DFT results

r2SCAN run on ZnCd2Cu4(02-21) surface [R-3] finished: surface energy = 1.28 J m-2